formula	case	theory	remark	quadrupole coupling eQVzz/h of ⁶⁹Ga [MHz]	net spin on the atom (in its Voronoi cell) [electrons]
α-gallium(III) nitride	manganese-for-gallium substitution adjacent to an oxygen-for-nitrogen substitution, charge +1, spin 2, about Cs symmetry, nucleus: Ga with 4 N at 1.94 to 1.98 Å, 3.13 Å from the atom with the most spin, mean of 2 alike	r²SCAN on HSE06 geometries	-	10.3	0.003
monoclinic gallium(III) oxide	beryllium-for-gallium substitution adjacent to the gallium vacancy, charge -1, spin 1/2, on the Ga site with 4 O at a mean 1.84 Å and the Ga site with 6 O at a mean 2.00 Å, about C1 symmetry, nucleus: Ga with 5 O at 1.86 to 2.05 Å, 2.72 Å from the atom with the most spin	DD-PBE0 on HSE06 geometries	this charge is never the stable one; the ground state is unsure	18.0	0.002